Computed values

At the r2SCAN level, a neutral zinc-on-arsenic antisite (next to 1 Hf, 2 La and 3 Zn) in LaZnHfAs3 (P21/m) (24-atom supercell) shows a mean density of states in a window of roughly ±0.4 eV centred on EF of 0.247 states/eV per atom. According to AM05, neutral nitrogen in an interstitial position in Pt3In (C2/m) (32-atom supercell) has a mean density of states in a window of roughly ±0.4 eV centred on EF of 0.585 states/eV per atom.